Calculated properties

MoN2Nb in Pmma by MACE-MPA-0 (machine-learned potential) => G_H 160.3 GPa, VRH-averaged elastic modulus E 421.3 GPa, Poisson's ratio from the Hill-averaged bulk and shear moduli 0.314, v_L (polycrystal) 8.304 km s⁻¹, polycrystalline transverse sound velocity 4.325 km s⁻¹, Θ_D (elastic) 657.9 K
Al4As6B3Bi in Imm2 by PET-OMAD-S (machine-learned potential) => G_H 41.38 GPa, VRH-averaged elastic modulus E 106.1 GPa, Poisson's ratio from the Hill-averaged bulk and shear moduli 0.283, v_L (polycrystal) 5.317 km s⁻¹, polycrystalline transverse sound velocity 2.927 km s⁻¹, Θ_D (elastic) 360.1 K
Br3CsMn in Pm-3m by PET-OMat-S (machine-learned potential) => G_H 14.16 GPa, VRH-averaged elastic modulus E 36.04 GPa, highest Γ-point phonon frequency of the simulation cell 160.4 cm^-1, Poisson's ratio from the Hill-averaged bulk and shear moduli 0.272, v_L (polycrystal) 3.208 km s⁻¹, polycrystalline transverse sound velocity 1.794 km s⁻¹
AuAg2Te2 in C2/m by PET-OMat-S (machine-learned potential) => G_H 9.71 GPa, VRH-averaged elastic modulus E 26.41 GPa, Poisson's ratio from the Hill-averaged bulk and shear moduli 0.360, v_L (polycrystal) 2.254 km s⁻¹, polycrystalline transverse sound velocity 1.053 km s⁻¹, Θ_D (elastic) 120.2 K
LuZn4 in I4/mmm by PET-OMAD-S (machine-learned potential) => G_H 31.43 GPa, VRH-averaged elastic modulus E 83.60 GPa, Poisson's ratio from the Hill-averaged bulk and shear moduli 0.330, v_L (polycrystal) 3.745 km s⁻¹, polycrystalline transverse sound velocity 1.887 km s⁻¹, Θ_D (elastic) 247.8 K
Au6CoPd in I4/mmm by EAM (force field) => G_H 35.29 GPa, VRH-averaged elastic modulus E 99.22 GPa, elastic constant C11 203.9 GPa, elastic constant C12 162.5 GPa, elastic constant C13 162.2 GPa, elastic constant C33 195.9 GPa
HfSn2O6 in P-31m by MACE-MPA-0 (machine-learned potential) => G_H 96.05 GPa, VRH-averaged elastic modulus E 245.1 GPa, elastic constant C11 310.5 GPa, elastic constant C12 129.9 GPa, elastic constant C13 136.0 GPa, elastic constant C33 231.9 GPa
BaHSb in P1 by SevenNet-0 (machine-learned potential) => G_H 10.78 GPa, VRH-averaged elastic modulus E 28.59 GPa, Poisson's ratio from the Hill-averaged bulk and shear moduli 0.326, v_L (polycrystal) 2.930 km s⁻¹, polycrystalline transverse sound velocity 1.488 km s⁻¹, Θ_D (elastic) 160.6 K
IrMnSc in Imma by PET-OMat-S (machine-learned potential) (remark: doubtful: it relaxed to a cell whose proportions differ from the given one's by over 8%) => G_H 71.61 GPa, VRH-averaged elastic modulus E 184.9 GPa, Poisson's ratio from the Hill-averaged bulk and shear moduli 0.291, v_L (polycrystal) 4.883 km s⁻¹, polycrystalline transverse sound velocity 2.650 km s⁻¹, Θ_D (elastic) 350.4 K
S2SeTeZn4 in I-42m by PET-MAD-S 1.6 (machine-learned potential) => G_H 30.13 GPa, VRH-averaged elastic modulus E 77.87 GPa, elastic constant C11 88.08 GPa, elastic constant C12 49.44 GPa, elastic constant C13 49.88 GPa, elastic constant C33 87.80 GPa
Kr in P63/mmc by PBEsol+D3(BJ) => G_H 1.42 GPa, VRH-averaged elastic modulus E 3.58 GPa, structural energy difference ΔE relative to the fcc phase -0.01 meV per atom, Poisson's ratio from the Hill-averaged bulk and shear moduli 0.259
CrRh6Ru in P4/mmm by SevenNet-l3i5 (machine-learned potential) => G_H 104.6 GPa, VRH-averaged elastic modulus E 276.4 GPa, elastic constant C11 334.3 GPa, elastic constant C12 209.8 GPa, elastic constant C13 219.7 GPa, elastic constant C33 344.8 GPa
V2AuAl in I4/mmm by PET-MAD-S 1.6 (machine-learned potential) => G_H 78.55 GPa, VRH-averaged elastic modulus E 203.9 GPa, elastic constant C11 224.1 GPa, elastic constant C12 178.8 GPa, elastic constant C13 99.01 GPa, elastic constant C33 312.3 GPa
Ne in P6_3/mmc, at 1.5 GPa by PET-OMat-S+D3(BJ) (machine-learned potential) (remark: doubtful: it relaxed to a cell whose proportions differ from the given one's by over 8%) => G_H 14.29 GPa, VRH-averaged elastic modulus E 36.53 GPa, elastic constant C11 60.16 GPa, elastic constant C12 12.74 GPa, elastic constant C13 21.27 GPa, elastic constant C33 28.44 GPa
PbTa8 in I4/mmm by PET-OMat-S (machine-learned potential) => G_H 51.06 GPa, VRH-averaged elastic modulus E 138.6 GPa, elastic constant C11 195.2 GPa, elastic constant C12 151.2 GPa, elastic constant C13 137.8 GPa, elastic constant C33 215.1 GPa
Ca2Nb2Ni11Pd in I4/mmm by SevenNet-0 (machine-learned potential) => G_H 40.98 GPa, VRH-averaged elastic modulus E 110.5 GPa, elastic constant C11 170.8 GPa, elastic constant C12 72.23 GPa, elastic constant C13 110.3 GPa, elastic constant C33 174.2 GPa
GaIn2N3 in P-4m2 by PBEsol => G_H 64.58 GPa, VRH-averaged elastic modulus E 169.3 GPa, elastic constant C11 256.4 GPa, elastic constant C12 64.75 GPa, elastic constant C13 125.2 GPa, elastic constant C33 202.7 GPa
InAlPSb in P-4m2, on the lattice of GaAlPSb by PBEsol => G_H 13.86 GPa, VRH-averaged elastic modulus E 39.61 GPa, elastic constant C11 136.6 GPa, elastic constant C12 63.94 GPa, elastic constant C13 80.35 GPa
BaFScSi in P4/nmm by PET-MAD-S 1.6 (machine-learned potential) => G_H 24.98 GPa, VRH-averaged elastic modulus E 63.41 GPa, elastic constant C11 100.5 GPa, elastic constant C12 22.06 GPa, elastic constant C13 31.70 GPa, elastic constant C33 53.70 GPa
AsHgP in R3m by PBEsol => G_H 12.19 GPa, VRH-averaged elastic modulus E 31.49 GPa, elastic constant C11 91.31 GPa, elastic constant C12 22.95 GPa, elastic constant C13 14.95 GPa, elastic constant C33 16.43 GPa
Ta7Ge in Pm-3, on the lattice of V7Ge by PET-OMat-S (machine-learned potential) => G_H 171.1 GPa, VRH-averaged elastic modulus E 465.8 GPa, elastic constant C11 861.1 GPa, elastic constant C12 410.1 GPa, elastic constant C44 142.0 GPa, Poisson's ratio from the Hill-averaged bulk and shear moduli 0.361
Ni2Ti2VZr3 in C2 by PET-OMat-S (machine-learned potential) => G_H 34.20 GPa, VRH-averaged elastic modulus E 93.16 GPa, Poisson's ratio from the Hill-averaged bulk and shear moduli 0.362, v_L (polycrystal) 4.895 km s⁻¹, polycrystalline transverse sound velocity 2.276 km s⁻¹, Θ_D (elastic) 297.3 K
GeO8SiZn4 in C2/m by SevenNet-l3i5+D3(BJ) (machine-learned potential) => G_H 66.47 GPa, VRH-averaged elastic modulus E 177.3 GPa, Poisson's ratio from the Hill-averaged bulk and shear moduli 0.333, v_L (polycrystal) 6.889 km s⁻¹, polycrystalline transverse sound velocity 3.445 km s⁻¹, Θ_D (elastic) 527.4 K
Co5Cu2Al7 in Cmmm by PET-OMat-S (machine-learned potential) => G_H 54.26 GPa, VRH-averaged elastic modulus E 145.7 GPa, Poisson's ratio from the Hill-averaged bulk and shear moduli 0.343, v_L (polycrystal) 6.146 km s⁻¹, polycrystalline transverse sound velocity 3.006 km s⁻¹, Θ_D (elastic) 438.4 K